Computed values

formula, symmetry, method, result
Y2CoRhAl, Imm2, r2SCAN meta-GGA, intraband plasma frequency 2.06 eV; RMS Fermi velocity 2.50 ×10⁵ m/s; ρλ 32.6 ×10⁻¹⁶ Ω m²; lowest free-carrier plasma energy 1.51 eV; maximum plasma frequency 2.82 eV; best-axis ρλ 19.3 ×10⁻¹⁶ Ω m²
tetragonal PtLa2CaBa, "P4/mmm, no. 123", r2SCAN meta-GGA, intraband plasma frequency 2.69 eV; RMS Fermi velocity 3.48 ×10⁵ m/s; ρλ 24.8 ×10⁻¹⁶ Ω m²; lowest free-carrier plasma energy 2.39 eV; maximum plasma frequency 2.83 eV; best-axis ρλ 22.8 ×10⁻¹⁶ Ω m²
YNiPt, P-62m, r2SCAN meta-GGA, intraband plasma frequency 2.95 eV; RMS Fermi velocity 3.47 ×10⁵ m/s; ρλ 21.8 ×10⁻¹⁶ Ω m²; lowest free-carrier plasma energy 2.42 eV; maximum plasma frequency 3.80 eV; best-axis ρλ 14.7 ×10⁻¹⁶ Ω m²
monoclinic CoSbTe, "P2/m, no. 10", r2SCAN meta-GGA, intraband plasma frequency 2.90 eV; RMS Fermi velocity 5.54 ×10⁵ m/s; ρλ 34.2 ×10⁻¹⁶ Ω m²; lowest free-carrier plasma energy 1.67 eV; maximum plasma frequency 3.76 eV; best-axis ρλ 21.2 ×10⁻¹⁶ Ω m²
rhombohedral O2PtF6, "R-3, no. 148", r2SCAN+rVV10, intraband plasma frequency 0.43 eV; RMS Fermi velocity 0.56 ×10⁵ m/s; ρλ 173 ×10⁻¹⁶ Ω m²; lowest free-carrier plasma energy 0.28 eV; maximum plasma frequency 0.63 eV; best-axis ρλ 88.6 ×10⁻¹⁶ Ω m²
LaPdSn3, Cmmm, r2SCAN meta-GGA, intraband plasma frequency 3.70 eV; RMS Fermi velocity 7.08 ×10⁵ m/s; ρλ 27.2 ×10⁻¹⁶ Ω m²; lowest free-carrier plasma energy 2.00 eV; maximum plasma frequency 4.36 eV; best-axis ρλ 19.4 ×10⁻¹⁶ Ω m²
tetragonal InIrMg2, "I-4m2, no. 119", r2SCAN meta-GGA, intraband plasma frequency 5.17 eV; RMS Fermi velocity 7.25 ×10⁵ m/s; ρλ 13.7 ×10⁻¹⁶ Ω m²; lowest free-carrier plasma energy 4.45 eV; maximum plasma frequency 5.49 eV; best-axis ρλ 12.7 ×10⁻¹⁶ Ω m²
Ti3NbRh4, Pmma, r2SCAN meta-GGA, intraband plasma frequency 3.74 eV; RMS Fermi velocity 3.06 ×10⁵ m/s; ρλ 11.7 ×10⁻¹⁶ Ω m²; lowest free-carrier plasma energy 3.51 eV; maximum plasma frequency 4.15 eV; best-axis ρλ 9.82 ×10⁻¹⁶ Ω m²
tetragonal Ga3ZnPd4Sr2, "P-4m2, no. 115", r2SCAN meta-GGA, intraband plasma frequency 4.78 eV; RMS Fermi velocity 6.37 ×10⁵ m/s; ρλ 14.3 ×10⁻¹⁶ Ω m²; lowest free-carrier plasma energy 3.86 eV; maximum plasma frequency 5.18 eV; best-axis ρλ 11.8 ×10⁻¹⁶ Ω m²
rhombohedral In2Co3S2, "R-3m, no. 166", r2SCAN meta-GGA, intraband plasma frequency 0.57 eV; RMS Fermi velocity 1.96 ×10⁵ m/s; ρλ 384 ×10⁻¹⁶ Ω m²; lowest free-carrier plasma energy 0.55 eV; maximum plasma frequency 0.62 eV; best-axis ρλ 355 ×10⁻¹⁶ Ω m²
tetragonal Ti5GeSb2, "I4/mcm, no. 140", r2SCAN meta-GGA, intraband plasma frequency 2.33 eV; RMS Fermi velocity 2.12 ×10⁵ m/s; ρλ 21.2 ×10⁻¹⁶ Ω m²; lowest free-carrier plasma energy 1.90 eV; maximum plasma frequency 3.01 eV; best-axis ρλ 14.0 ×10⁻¹⁶ Ω m²
cubic InPtSb, "F-43m, no. 216", r2SCAN meta-GGA, intraband plasma frequency 5.12 eV; RMS Fermi velocity 8.72 ×10⁵ m/s; ρλ 16.8 ×10⁻¹⁶ Ω m²